TaWMoP₃ (P3m1, trigonal), C_P defect (next to 3 Ta and 3 W), 1 in 12; r2SCAN meta-GGA; lattice parameter a: 3.238 Å; cell parameter along the c axis: 9.603 Å; mean distance between the dopant and its 6 nearest neighbours: 2.362 Å; relative variation of the volume per atom: -2.178 %